Computed values

Calculations on the orthorhombic BaRu2Ge2 (100) surface (Fddd, orthorhombic) (slab thickness = 11.0 Å) with AM05 yield a vacuum work function of 3.20 eV.
Calculations on a 2D sheet of hexagonal Co2AsTe2 (P63/mmc, hexagonal) (N = 2 layers) with r2SCAN+D3(BJ) (remark: doubtful) yield a vacuum work function of 4.75 eV.
Calculations on the orthorhombic Sc6Cu5Zn (010) surface (Cmmm, orthorhombic) (slab thickness = 6.8 Å) with r2SCAN+D3(BJ) yield a vacuum work function of 3.60 eV.
With GGA-PBEsol, we obtain for the (10-10) surface of Y3NiAl3Ge2 (P-62m) (17.9 Å film) a vacuum work function of 3.10 eV.
With HISS, we obtain for the hexagonal La3CSb (10-10) surface (P63/mmc, hexagonal) (slab thickness = 6.0 Å) a vacuum work function of 2.95 eV.
With GGA-PBEsol, we obtain for the monoclinic Zr2CoGe (100) surface (P21/m, monoclinic) (slab thickness = 10.1 Å) a vacuum work function of 3.41 eV.
With N12, we obtain for the tetragonal Co2Pt (001) surface (I41/amd, tetragonal) (slab thickness = 11.0 Å) a vacuum work function of 4.75 eV.
Calculations on the tetragonal Hf4Ru5Sn (110) surface (P4/mmm, tetragonal) (slab thickness = 9.1 Å) with LDA yield a vacuum work function of 4.32 eV.
Calculations on a film, in (100) orientation, of Y2Zn2Al (thickness t ≈ 10 Å (ordered-cell indices), La substitution at the outermost Y sites) with HSE12s yield a vacuum work function of 2.61 eV.
With MS1, we obtain for the (101) surface of Rh3Si (I4/mcm) (6.5 Å film) a vacuum work function of 4.84 eV.
Calculations on the cubic Ta4SiSe8 (001) surface (F-43m, cubic) (slab thickness = 5.2 Å) with GGA-PBEsol yield a vacuum work function of 4.52 eV.
Calculations on the tetragonal MgSc2Sn2 (100) surface (P4/mbm, tetragonal) (slab thickness = 11.1 Å) with GGA-PBEsol yield a vacuum work function of 3.43 eV.
With r²SCAN, we obtain for the orthorhombic Au3In5Sb (010) surface (Imm2, orthorhombic) (slab thickness = 13.9 Å) a vacuum work function of 4.26 eV.
With v2-sregTM, we obtain for the orthorhombic Zn3In (010) surface (Cmcm, orthorhombic) (slab thickness = 12.6 Å) a vacuum work function of 4.18 eV.
With r²SCAN, we obtain for the (101) surface of Ti5In4Al (P4/mmm) (11.6 Å film) a vacuum work function of 3.66 eV.
With HSE, we obtain for the (010) surface of InAuAs2 (C2/m) (5.5 Å film) a vacuum work function of 3.81 eV.